DFT results

[r2SCAN+rVV10] hydrogenated amorphous silicon carbonitride (SiCN:H) with 39% H (modelled as Si36N22C28H54), reaction Si-CH3 + NH3 → Si-NH2 + CH4 of one molecule with one Si-CH3 bond, at one 1.87 Å bond picked as typical, with the attacked Si bonded to 2 N and 2 C, and the leaving C to 3 H and 1 Si at angles of 110°, 111° and 113° to the bond, at the transition state (remark: the glass is a bond-switching model): imaginary wavenumber with the rest of the glass held still = 811 cm-1, distance from the attacked Si to the leaving C = 2.46 Å, distance from the attacked Si to the molecule's N = 1.89 Å, distance from the molecule's N to the transferred H = 1.13 Å, distance from the leaving C to the transferred H = 1.66 Å
[r2SCAN+rVV10] a-SiC:H with 42 at.% H (modeled as Si40C44H60), reaction Si-CH3 + NH3 → Si-NH2 + CH4 of one molecule with one Si-CH3 bond, at one 1.87 Å bond picked for a low transition state, with the attacked Si bonded to 1 H and 3 C, and the leaving C to 3 H and 1 Si at angles of 107°, 112° and 114° to the bond, at the transition state (remark: the glass is a bond-switching model): imaginary wavenumber with the rest of the glass held still = 625 cm-1, distance from the attacked Si to the leaving C = 2.47 Å, distance from the attacked Si to the molecule's N = 1.88 Å, distance from the molecule's N to the transferred H = 1.10 Å, distance from the leaving C to the transferred H = 1.70 Å